First-principles data

Ru2LaB2 (Fddd, No. 70) / r2SCAN / room-temperature resistivity 57.0 micro-ohm cm
SnCaLi (P-6m2, No. 187) / PBEsol+SOC / room-temperature resistivity 61.0 micro-ohm cm
InZn2Rh4Hf (P4/mmm, No. 123) / PBEsol+SOC / room-temperature resistivity 8.2 micro-ohm cm
Hf4AlAs (I422) / r2SCAN / room-temperature resistivity 32.0 micro-ohm cm
Nb2CP MAX phase / r2SCAN / room-temperature resistivity 18.0 micro-ohm cm
AgCa (Cmcm, No. 63) / r2SCAN / room-temperature resistivity 11.0 micro-ohm cm
spinel Cr2CuTe4 / PBEsol / room-temperature resistivity 59.0 micro-ohm cm
HoRhIn5 (P4/mmm) / r2SCAN / room-temperature resistivity 14.0 micro-ohm cm